Simulation summary

Q: What does r²SCANh give for ZnCd16Hg15O32 (C2/m)?
A: The heat of formation is -0.85 eV/atom.

Task: estimate the r²SCAN+rVV10 result for η6-Sn4Cu5 (C2).
Answer: heat of formation 0.00 eV/atom

Task: estimate the r2SCAN meta-GGA result for γ1-Al4Cu9.
Answer: heat of formation -0.23 eV/atom
Measurements on it find a formation enthalpy of -294 kJ/mol (298 K).

Task: estimate the r2SCAN meta-GGA result for RuMo2Nb3 (Cmmm).
Answer: heat of formation -0.23 eV/atom

Task: estimate the HSEsol result for Ga18O42As5N (P1).
Answer: heat of formation -1.73 eV/atom

Task: estimate the r2SCAN meta-GGA result for AsTe3 (R-3m).
Answer: heat of formation 0.12 eV/atom

Q: What does r2SCAN meta-GGA give for WMg3N4 (Pmn2_1)?
A: The heat of formation is -1.08 eV/atom.

Q: What does r²SCAN+rVV10 give for ReB26N27 (Cm)?
A: The heat of formation is -1.26 eV/atom.

Q: What does r²SCAN+U give for HfMn2Se6 (P-3m1)?
A: The heat of formation is -0.85 eV/atom.

Q: What does r2SCAN meta-GGA give for PrPdSb2 (P4/nmm)?
A: The heat of formation is -0.94 eV/atom.

Q: What does r²SCAN+rVV10 give for alpha-tin monosulfide (Pnma)?
A: The heat of formation is -0.52 eV/atom.
Experimentally, it has a formation enthalpy of -100 kJ/mol, or -0.5182 eV/atom (298 K).

Q: What does r2SCAN meta-GGA give for Dion–Jacobson layered perovskite Ta3Ba2CsO10?
A: The heat of formation is -3.17 eV/atom.

Task: estimate the r2SCAN meta-GGA result for PdMgLiSb (F-43m).
Answer: heat of formation -0.49 eV/atom

Q: What does r2SCAN meta-GGA give for CuMg6Li (I4/mmm)?
A: The heat of formation is -0.04 eV/atom.

Q: What does r²SCAN+rVV10 give for Co3Nb2Ge (P6_3/mmc)?
A: The heat of formation is -0.26 eV/atom.

Q: What does r²SCAN+rVV10 give for ZnLa4Te3 (Cmmm)?
A: The heat of formation is -1.43 eV/atom.

Task: estimate the r²SCAN+rVV10 result for ScBiO4 (Cmmm).
Answer: heat of formation -2.20 eV/atom

Task: estimate the r²SCAN+rVV10 result for GaScZnO4 (R3m).
Answer: heat of formation -2.63 eV/atom

Q: What does r2SCAN meta-GGA give for Mo12Gd7TlO48 (Cm)?
A: The heat of formation is -2.56 eV/atom.

Task: estimate the r²SCANh result for ZnAg2SiO4 (Pc).
Answer: heat of formation -1.64 eV/atom

Q: What does r2SCAN meta-GGA give for Pd2Te (Pnma)?
A: The heat of formation is -0.31 eV/atom.

Q: What does DFT (PBEsol) give for Ti4CN3 (R-3m)?
A: The heat of formation is -1.68 eV/atom.

Task: estimate the r²SCAN+rVV10 result for BaAg2SnS4 (I222).
Answer: heat of formation -0.93 eV/atom

Task: estimate the r2SCAN meta-GGA result for Lu2UO6 (P2/c).
Answer: heat of formation -3.69 eV/atom

Task: estimate the r2SCAN meta-GGA result for MoHfSb4 (Cm).
Answer: heat of formation -0.24 eV/atom

Q: What does r2SCAN meta-GGA give for Al24Sr16PO48Se3 (F-43m)?
A: The heat of formation is -3.20 eV/atom.

Q: What does r2SCAN meta-GGA give for ZnAuLaP2 (P3m1)?
A: The heat of formation is -0.85 eV/atom.

Q: What does r2SCAN meta-GGA give for AgW23N48 (C2)?
A: The heat of formation is -0.14 eV/atom.

Task: estimate the HSE06+D3 result for Mg2CdTe3 (Cc).
Answer: heat of formation -0.80 eV/atom

Task: estimate the r2SCAN meta-GGA result for Nb3B2 (P4/mbm).
Answer: heat of formation -0.71 eV/atom

Task: estimate the r2SCAN meta-GGA result for Ag3Sr2 (Cmcm).
Answer: heat of formation -0.27 eV/atom

Q: What does r2SCAN meta-GGA give for η-Ta2N3 (Pnma)?
A: The heat of formation is -1.24 eV/atom.